{"formula": "wurtz-stannite CdCu₂S₄Si", "xc": "GW (G0W0@r²SCAN)", "calculated band gap [eV]": 2.35, "measured": "band gap = 2.45 eV (orthorhombic)"}
{"formula": "GaN₀.₉₃₈Sb₀.₀₆₂", "sg": "P6₃mc", "case": "random solid solution", "xc": "HSE06", "calculated band gap [eV]": 0.98}